With r2SCAN with spin-orbit coupling, by independent particles and with the shift to HSE06's gap, we obtain for orthorhombic CuBi<sub>2</sub>O<sub>2</sub>Br<sub>3</sub> (Cmcm, #63) (gap: HSE06, wavelength: 589, thickness: 500) (remark: rough) an absorption coefficient α at λ = 589 nm (SOC included) of 0.65 per μm.